First-principles data

[PBEsol] RhAl3 (space group Pm-3m, no. 221), ε_[111] = -2%, uniaxial: volume = 14.2 Å³ per atom
[PBE+D3(BJ)] In7P5As2 (space group R3m, no. 160), +1% (0001) biaxial strain: volume = 27.0 Å³ per atom
[AM05] RbLuSn2O6 (space group Amm2, no. 38), at 1.5 gigapascals: volume = 13.7 Å³ per atom
[r2SCAN] Cu15Al4 (space group P4/mmm, no. 123): volume = 12.3 Å³ per atom